Simulation summary

Within r2SCAN meta-GGA, trigonal LaHf4Mo2 (P3) is found to have a net spin moment of 0.0 μ_B/atom. Within r2SCAN+rVV10, monoclinic Y2Co2Se5 (C2/c) is found to have a net spin moment of 0.0 μ_B/atom. a (102)-oriented orthorhombic ZnSnSb2 surface (Pmma) was studied in r2SCAN+rVV10, where its WF equals 4.9 eV. Within r2SCAN meta-GGA, tetragonal Ir2MoO6 (P42/mnm) is found to have an average volume per atom of 11 Å3/atom. monoclinic NiN2O2F4 (C2/m) was studied in r2SCAN+rVV10, where its rigidity modulus equals 16 GPa and its tensile modulus equals 43 GPa. Within r2SCAN meta-GGA, CaW2O7 (P21/c) (no spin) is found to have an enthalpy of formation of -2.6 eV per atom. triclinic AgCu2PO4 (P-1) was studied in r2SCAN+rVV10, where its enthalpy of formation equals -1.3 eV per atom. Within r2SCAN+rVV10, triclinic ErYO2(SeO4) (P-1) is found to have a volumetric mass density of 6.28 g/cc and an energy relative to competing phases of -4 meV per atom. Within r2SCAN+rVV10, a (103)-oriented tetragonal Ag2ZnSn surface (P4/mmm) is found to have a surface energy per unit area of 0.8 J/m^2. Within r2SCAN meta-GGA, trigonal Na3Li2Fe3Zr2Ti2O15 (P3) is found to have an incompressibility of 108 GPa. Within BEEF-vdW against the same mixture relaxed again, hexagonal Ca2MgBe6Al3P9 (P63) (compare: mixture) is found to have a reaction energy for formation from competing phases with the BEEF-vdW functional of 74 meV per atom. Mn6Zn2CN (P4/mmm) was studied in r2SCAN meta-GGA, where its enthalpy of formation equals -0.3 eV per atom. Within r2SCAN meta-GGA, orthorhombic Ba3Zn2O5 (Ccce) is found to have an enthalpy of formation of -2.4 eV per atom. Within PBEsol+DMFT at 600 K with J = 0.58 eV and a fixed double counting, MnRu3 (Pm-3m) (j: 0.58, double counting: fixed, bands: pbesol, kelvin: 600) is found to have a share of the density of states projected onto magnetic ions at the poorer gap edge in dynamical mean-field theory (0 if there is no gap or a wide band sets it) of 0.00 %. Within r2SCAN meta-GGA, rhombohedral TaCO4 (R-3) is found to have a net spin moment of 0.0 μ_B/atom. tetragonal ZrNiP (I41md) was studied in r2SCAN+rVV10, where its volumetric mass density equals 6.83 g/cc, its energy of cohesion equals 6.07 eV per atom and its Fermi-level density of states equals 0.66 per eV per atom.